Calculated properties

Task: estimate the r2SCAN+rVV10 result for a neutral missing S atom (V_S) in Ca3Cd2As2S2 [R-3m].
Answer: change in net spin moment caused by a single vacancy 0.00 Bohr magnetons

Task: estimate the r²SCAN result for CsZr5O2N4 [P-3m1].
Answer: G 95 GPa and Young's modulus 242 GPa

Task: estimate the r²SCAN result for FeSi23O47F [P1].
Answer: formation enthalpy -2.96 eV/atom

Task: estimate the r²SCAN result for Sr3Ce4O9 [C2/m].
Answer: mass per unit volume 5.95 g/cm³, formation energy with respect to competing phases 33 meV per atom and E_coh 6.30 eV/atom

Task: estimate the r²SCAN result for La3Mg3HfTaO12 [Ia-3].
Answer: formation enthalpy -3.47 eV/atom

Task: estimate the r²SCAN result for HgTiTe2 [P63/mmc].
Answer: G 11 GPa and Young's modulus 28 GPa

Task: estimate the r²SCAN result for Ca11ZrC24 [P-1].
Answer: volume 15.5 Å3/atom

Task: estimate the r²SCAN result for the Mg5RhPd5Pb (101) surface [I-4m2].
Answer: surface energy σ 1.27 J/m^2